| compound | system | method | remark | per-cell infrared absorption intensity for light polarized normal to the surface [km/mol] |
|---|---|---|---|---|
| α-cristobalite SiO2(101) with 4.9 single silanols per nm² | band of the bend of OH bonded to Si (mixed with the Si-O stretch of OH bonded to Si; the 3rd highest in wavenumber of 3 such; 2 modes per cell) at the reacting site after the step O-H* + Si(nPr)(OMe)3 → O-Si(OMe)3* + C3H8, 1.6 nm² cell | r2SCAN+rVV10 | not checked against measurements; the product may have lower forms | 150 |